DFT results

Within HLE17, Rb2HgGeSe4 (space group I-4) is found to have a hole conductivity effective mass (directional harmonic mean) of 1.157 m₀. Within MS0, CaSrMgMoO6 (space group F-43m) (remark: doubtful) is found to have a hole conductivity effective mass (directional harmonic mean) of 1.337 m₀. Within HISS, Rb2SiGeH6 (space group Pm) is found to have a hole conductivity effective mass (directional harmonic mean) of 1.034 m₀, a modulus of rigidity (Hill average) of 6.64 GPa, a Hill-averaged Young's modulus of 16.59 GPa, a highest Gamma-point phonon wavenumber of the calculated cell of 2006 cm^-1, an energy of mixing ΔE_mix (reference states: RbSiH3 and RbGeH3, both in space group P21/m) of 0.200 meV/atom and a polycrystalline Poisson's ratio ν (Hill average) of 0.249. Ag3VTe4 (space group P-43m) was studied in DFT-LDA, where its hole conductivity effective mass (directional harmonic mean) equals 0.387 m₀.